DFT results

transition-state theory on optB88-vdW//r²SCAN+rVV10 gives the reaction O-H* + MoOCl4 → O-MoOCl3* + HCl at a full inhibitor layer of (dimethylamino)trimethylsilane (bound by SiMe3(NMe2) + H* → SiC3H9* + C2H7N; 2.7 per nm²) on amorphous Al2O3 with 7.2 OH per nm² (1.11 nm² cell, gas at 10 Pa) (remark: not checked against measurements; one patch of a glass that a learned potential made; the slab has a lower form; with estimated vibrations) a log10 of the site-normalized net reaction rate in s⁻¹ at 250 °C, with competing channels neglected of -4.7, a log10 of the site-normalized net reaction rate in s⁻¹ at 400 °C, with competing channels neglected of -3.7 and a log10 of the site-normalized net reaction rate in s⁻¹ at 550 °C, with competing channels neglected of -3.1. B3LYP-D4/C-PCM gives transition state 1 in the aqueous-phase Si–O scission of the SiO2 model cluster SiF3-OSi(OH)3 by HF (3 further explicit waters, etchant at 1 mol/L, associative path; at this point: Si-F forms and H transfer) a silicon–oxygen separation along the bond to the leaving group of 1.591 Å, an imaginary frequency (absolute value) of 213 cm⁻¹, a d(Si–F) of the forming bond of 2.305 Å and an entering group–reaction centre–leaving group angle of 82 degrees.